DFT results

triclinic LiC2HO2 [P-1, #2] (-1.5% [100] uniaxial strain) was studied in DFT (PBEsol), where its ΔE vs. the undeformed cell equals 0.381 meV per atom and its axial stress under uniaxial loading (tensile positive) equals -0.726 GPa.
Within BEEF-vdW, orthorhombic Ga4AlP4As [Imm2, #44] ((010)-plane biaxial strain: -0.8%) is found to have a ΔE vs. the undeformed cell of 1.497 meV per atom and a mean in-plane stress (negative in compression) of -1.346 GPa.
trigonal BaSrAl2Ga2O8 [P-3, #147] (biaxially strained by +1% in the (0001) plane, cell otherwise fixed) was studied in PET-MAD-S 1.6 (machine-learned potential), where its ΔE vs. the undeformed cell equals 2.420 meV per atom and its mean in-plane stress (negative in compression) equals 2.709 GPa.
monoclinic CaMg5Se6 [C2/m, #12] ((100)-plane biaxial strain: -0.5%) was studied in DFT (PBEsol), where its ΔE vs. the undeformed cell equals 0.419 meV per atom and its mean in-plane stress (negative in compression) equals -0.641 GPa.
Within LCBOP (force field), diamond (C) ((110)-plane biaxial strain: +1.5%) is found to have a ΔE vs. the undeformed cell of 9.366 meV per atom and a mean in-plane stress (negative in compression) of 17.06 GPa.
monoclinic ScInW2N6 [Pm, #6] ((100)-plane biaxial strain: -2%) was studied in DFT-LDA, where its ΔE vs. the undeformed cell equals 7.612 meV per atom and its mean in-plane stress (negative in compression) equals -4.222 GPa.
trigonal Th2NAsO [P3m1, #156] (biaxially strained by +1.5% in the (0001) plane, cell otherwise fixed) was studied in DFT (PBEsol), where its ΔE vs. the undeformed cell equals 8.351 meV per atom and its mean in-plane stress (negative in compression) equals 4.427 GPa.
monoclinic RbCdClBr2 [P21/m, #11] (biaxially strained by +1.5% in the (001) plane, cell otherwise fixed) was studied in PET-OMAD-S (machine-learned potential), where its ΔE vs. the undeformed cell equals 1.480 meV per atom and its mean in-plane stress (negative in compression) equals 0.474 GPa.